DFT results

Zn$_7$Pt (space group Fm$\bar{3}$m), Au-for-Pt substitution, 1 of 4 replaced by optB88-vdW -> mean density of states in a window of roughly ±0.4 eV centred on E$_F$ 0.289 states/eV per atom
CoSeBr (space group Pmmn), neutral missing Co atom, 24 atoms per supercell by LDA -> mean density of states in a window of roughly ±0.4 eV centred on E$_F$ 0.785 states/eV per atom, total spin moment m$_s$ of the cell 0.022 μ_B, maximum local spin moment 0.008 μ_B
CuAu$_3$La$_2$ (space group Pmm2), neutral Cu-on-Au antisite (next to 3 Au), 24 atoms per supercell by PBEsol -> mean density of states in a window of roughly ±0.4 eV centred on E$_F$ 0.694 states/eV per atom
Pd$_5$ZrAs (space group P4/mmm), Ti-for-Zr substitution, 1 of 4 replaced by PBEsol -> mean density of states in a window of roughly ±0.4 eV centred on E$_F$ 0.435 states/eV per atom
AgLa$_2$F$_8$ (space group C2/m) by PBEsol -> mean density of states in a window of roughly ±0.4 eV centred on E$_F$ 0.245 states/eV per atom
Y8CTe4Se3 (space group R-3m), neutral C-on-Se antisite, 32-atom cell by r2SCAN -> mean density of states in a window of roughly ±0.4 eV centred on E$_F$ 0.335 states/eV per atom
D022 vanadium trialuminide, Au-for-Al substitution (site 2 of 2), 1 of 27 replaced by r2SCAN -> mean density of states in a window of roughly ±0.4 eV centred on E$_F$ 0.351 states/eV per atom
RuSn2 (space group I4/mcm), Ge substituting for Sn, 25% Ge by HSE06 -> mean density of states in a window of roughly ±0.4 eV centred on E$_F$ 0.440 states/eV per atom
BiLu$_3$O$_3$ (space group C2/m), Te-for-Bi substitution, 1 of 4 replaced by PBEsol -> mean density of states in a window of roughly ±0.4 eV centred on E$_F$ 0.159 states/eV per atom
SnBa$_4$P (space group P4/mmm), neutral missing P atom, 24 atoms per supercell by r²SCAN+SOC -> mean density of states in a window of roughly ±0.4 eV centred on E$_F$ 0.604 states/eV per atom
Hf3TiTe8 (space group R-3m) by MS-B86bl -> mean density of states in a window of roughly ±0.4 eV centred on E$_F$ 0.292 states/eV per atom
Cr$_5$Te$_4$Se$_4$ (space group C2/m), I-for-Te substitution, 1 of 8 replaced by HSE06 -> mean density of states in a window of roughly ±0.4 eV centred on E$_F$ 0.191 states/eV per atom, spin polarization near the Fermi level 48.11 %, total spin moment m$_s$ of the cell 29.31 μ_B, maximum local spin moment 3.384 μ_B
Y$_4$CNO$_2$ (space group I4/mmm), neutral missing C atom, 32 atoms per supercell by SOGGA -> mean density of states in a window of roughly ±0.4 eV centred on E$_F$ 0.236 states/eV per atom
Ga$_3$Au$_4$Sr$_2$Ge (space group C222), Zn-for-Ga substitution (4-fold site), 1 of 9 replaced by LDA -> mean density of states in a window of roughly ±0.4 eV centred on E$_F$ 0.415 states/eV per atom
Al$_7$CuNiPt$_3$ (space group Amm2), neutral missing Al atom (site 2 of 5), 24 atoms per supercell by HSE06 -> mean density of states in a window of roughly ±0.4 eV centred on E$_F$ 0.334 states/eV per atom
Sr4In2Au6Sn3Ge5 (space group Fmm2) by r2SCAN -> mean density of states in a window of roughly ±0.4 eV centred on E$_F$ 0.271 states/eV per atom, energy relative to the composition-weighted average of Sr$_2$InAu$_3$Sn$_4$ and Sr$_2$InAu$_3$Ge$_4$ in their P$\bar{4}$m2 forms 5.351 meV per atom
Zn$_2$LaBaSi$_2$ (space group P$\bar{3}$m1), Mg-for-Zn substitution, 1 of 8 replaced by r²SCAN+SOC -> mean density of states in a window of roughly ±0.4 eV centred on E$_F$ 0.482 states/eV per atom
Zn$_4$La (space group Cmcm) by r2SCAN -> mean density of states in a window of roughly ±0.4 eV centred on E$_F$ 0.559 states/eV per atom
Ga$_4$AuPt$_3$Sr$_2$ (space group C222) by r²SCAN+SOC -> mean density of states in a window of roughly ±0.4 eV centred on E$_F$ 0.460 states/eV per atom
C15 V$_2$Ta by HSE06 -> mean density of states in a window of roughly ±0.4 eV centred on E$_F$ 1.171 states/eV per atom
AlPt$_9$Nb$_2$ (space group P4/mmm), Zn-for-Pt substitution (site 3 of 4), 1 of 18 replaced by PBEsol -> mean density of states in a window of roughly ±0.4 eV centred on E$_F$ 0.763 states/eV per atom
Pb$_3$Zr$_5$Sb (space group P6$_3$/mcm), In-for-Pb substitution, 1 of 12 replaced by r2SCAN -> mean density of states in a window of roughly ±0.4 eV centred on E$_F$ 0.496 states/eV per atom
Ti2Pd5 (space group P-1), neutral Pd vacancy (next to 9 Pd and 3 Ti), 28-atom cell by r²SCAN+D3(BJ) -> mean density of states in a window of roughly ±0.4 eV centred on E$_F$ 0.690 states/eV per atom
Si4CGe3 (space group P-4m2), As substituting for Ge (site 1 of 2), 1 in 12 by r2SCAN -> mean density of states in a window of roughly ±0.4 eV centred on E$_F$ 0.135 states/eV per atom
AuBa$_2$ (space group I4/mcm), neutral missing Ba atom, 24 atoms per supercell by HSE06 -> mean density of states in a window of roughly ±0.4 eV centred on E$_F$ 0.773 states/eV per atom
Sc3Ru2Pt (space group P-3m1), Ni substituting for Pt, 1 in 6 by r2SCAN -> mean density of states in a window of roughly ±0.4 eV centred on E$_F$ 0.400 states/eV per atom
SnRu$_2$Zr (space group Fm$\bar{3}$m), In-for-Sn substitution, 1 of 8 replaced by HSE06 -> mean density of states in a window of roughly ±0.4 eV centred on E$_F$ 0.123 states/eV per atom
Y5Hf3N8 (space group R-3m), neutral Hf interstitial, 32-atom cell by WC -> mean density of states in a window of roughly ±0.4 eV centred on E$_F$ 0.231 states/eV per atom
Y$_8$C$_4$Bi (space group C2/m), neutral missing C atom (site 1 of 2), 26 atoms per supercell by r2SCAN -> mean density of states in a window of roughly ±0.4 eV centred on E$_F$ 0.769 states/eV per atom
W2B3 (space group Imm2), neutral W vacancy (8-fold site), 25-atom cell by HSE06 -> mean density of states in a window of roughly ±0.4 eV centred on E$_F$ 0.190 states/eV per atom
Cu$_4$PtLa (space group P$\bar{6}$m2), Ni-for-Pt substitution, 1 of 6 replaced by HSE06 -> mean density of states in a window of roughly ±0.4 eV centred on E$_F$ 0.384 states/eV per atom
CuBa$_2$GeSi$_2$ (space group Fmmm), neutral missing Ba atom (next to 2 Cu, 2 Ge and 8 Si), 24 atoms per supercell by PBEsol -> mean density of states in a window of roughly ±0.4 eV centred on E$_F$ 0.426 states/eV per atom